We ran SevenNet-0 (machine-learned potential) on O-site F (F_O) in iridium oxide (P42/mnm) (1 in 16) and found that its substitution energy is -0.4 eV.

When Mn substituting for Mo (site 2 of 2) in MoN (P63/mmc) (1 in 16) is calculated with DFT-PBE, the substitution energy is 0.2 eV.

When Se-site Sb (Sb_Se) in ordered MoSe0.5Te1.5 (P3m1) (1 in 4) is calculated with PET-OMat-S (machine-learned potential) (remark: doubtful: it includes the strain energy of another functional's geometry), the substitution energy is 1.5 eV.

We ran optB88-vdW on C-site N (N_C) (site 1 of 4) in ordered Sn0.25Si0.75C (P3m1) (under -1.5% of biaxial strain in the (0001) plane (on the ordered crystal's own axes), 1 in 16) (remark: doubtful: it includes the strain energy of another functional's geometry) and found that its substitution energy is 0.1 eV.

When Li-site Pb (Pb_Li) in ilmenite-type lithium niobate (1 in 8) is calculated with DFT-PBEsol, the substitution energy is 4.1 eV.

We ran DFT-PBE on As substituting for Te in PbCdSeTe (R3m) (under +3% of biaxial strain in the (0001) plane (on the ordered crystal's own axes), 1 in 7) (remark: doubtful: it includes the strain energy of another functional's geometry) and found that its substitution energy is 1.1 eV.

We ran DFT-PBE on Se-site Br (Br_Se) (next to 3 Mo) in WMo2S4Se2 (P3m1) (1 in 8) (remark: doubtful: it includes the strain energy of another functional's geometry) and found that its substitution energy is 1.3 eV.

When Cl substituting for O (site 4 of 4) in Ba2SrHf3O9 (Cmmm) (1 in 18) is calculated with SevenNet-l3i5+D3(BJ) (machine-learned potential), the substitution energy is 3.7 eV.

When Ag-site Pb (Pb_Ag) in alpha′-Ag3In (1 in 24) is calculated with DFT-PBE (remark: doubtful: it includes the strain energy of another functional's geometry), the substitution energy is 0.6 eV.

We ran MACE-MPA-0 (machine-learned potential) on Ga substituting for Si (site 1 of 3) in Si3GeO8 (P1) (1 in 6) and found that its substitution energy is 4.5 eV.

When Fe substituting for Al in AlGa3P4 (P-43m) (1 in 4) is calculated with DFT-PBE (remark: doubtful: it includes the strain energy of another functional's geometry), the substitution energy is 2.3 eV.

We ran PET-OMat-S (machine-learned potential) on Ni-site Fe (Fe_Ni) in MgCu2-type ScNi2 (1 in 16) and found that its substitution energy is 0.5 eV.

When Cu-site Ag (Ag_Cu) (site 3 of 3) in eta2-AlCu (1 in 15) is calculated with MACE-MPA-0 (machine-learned potential), the substitution energy is 0.7 eV.

We ran DFT-PBE on N-site C (C_N) in α-lithium nitride (under +1% of biaxial strain in the (0001) plane, 1 in 8) and found that its substitution energy is 3.6 eV.

We ran DFT-PBE on Hf substituting for Ti (site 2 of 2) in ZrTi3Si8 (Cm) (1 in 6) (remark: doubtful: it includes the strain energy of another functional's geometry) and found that its substitution energy is 0.1 eV.

When Ce substituting for In in corundum-type In2O3 (R-3c) (1 in 12) is calculated with DFT-PBEsol (remark: doubtful), the substitution energy is -4.1 eV.

When S-site Cl (Cl_S) in zirconium carbosulfide MAX phase (P63/mmc) (1 in 8) is calculated with DFT-PBEsol, the substitution energy is 1.2 eV.

We ran PET-OMAD-S (machine-learned potential) on Sb substituting for Ge (site 1 of 2) in 4H-Ge (P63/mmc) (1 in 32) and found that its substitution energy is 0.6 eV.

We ran DFT-PBE on Br substituting for S in W2SSe3 (P3m1) (1 in 4) (remark: doubtful: it includes the strain energy of another functional's geometry) and found that its substitution energy is 2.0 eV.

When In-site Ti (Ti_In) (site 2 of 3) in ordered In0.6Al0.4N (R3m) (1 in 12) is calculated with r2SCAN+rVV10 (remark: doubtful), the substitution energy is -2.6 eV.

We ran PBE+D3 on As-site P (P_As) (next to 2 Al and 2 In) in In2AlAs3 (I-4m2) (1 in 15) (remark: doubtful: it includes the strain energy of another functional's geometry) and found that its substitution energy is -0.1 eV.

We ran PET-OMat-S+D3(BJ) (machine-learned potential) on Bi-site Si (Si_Bi) in BiSbBr6 (R3) (1 in 4) and found that its substitution energy is 1.3 eV.

When Al-site Si (Si_Al) in G-phase MnAl12 (1 in 24) is calculated with DFT-PBEsol, the substitution energy is 0.2 eV.

We ran WC on Cl substituting for O in NaTlO2 (R-3m) (1 in 14) (remark: doubtful: it includes the strain energy of another functional's geometry) and found that its substitution energy is 0.9 eV.

When Sb substituting for Ge (site 2 of 2) in Ge5SiN8 (I-4) (1 in 10) is calculated with DFT-PBEsol (remark: doubtful: it includes the strain energy of another functional's geometry), the substitution energy is 4.0 eV.

When As-site Ga (Ga_As) (4-fold site) in YCuAs2 (P4/nmm) (1 in 16) is calculated with DFT-PBE, the substitution energy is 1.3 eV.

When N-site C (C_N) in HfWN2 (P-6m2) (1 in 18) is calculated with DFT-PBEsol, the substitution energy is 0.7 eV.

When Ta-site Mo (Mo_Ta) in WC-type tantalum carbide (1 in 18) is calculated with vdW-DF (remark: doubtful: it includes the strain energy of another functional's geometry), the substitution energy is 0.2 eV.

When Sb substituting for Mo in WMoSe4 (P-6m2) (under -1.6% of biaxial strain in the (0001) plane, 1 in 4) is calculated with PET-OMat-S (machine-learned potential) (remark: doubtful: it includes the strain energy of another functional's geometry), the substitution energy is 5.0 eV.

We ran PBE+D3(BJ) on S-site Br (Br_S) (site 1 of 2) in ordered AlSe0.5S0.5 (R3m) (1 in 8) and found that its substitution energy is 1.2 eV.

When Sn-site Nb (Nb_Sn) (next to 6 Se) in ordered SnS0.5Se1.5 (P3m1) (1 in 8) is calculated with DFT-r2SCAN (remark: doubtful: it includes the strain energy of another functional's geometry), the substitution energy is -1.0 eV.

When As substituting for Se (next to 3 Mo) in TiMoSe4 (P-6m2) (1 in 16) is calculated with PET-MAD-S 1.6 (machine-learned potential) (remark: doubtful: it includes the strain energy of another functional's geometry), the substitution energy is 1.1 eV.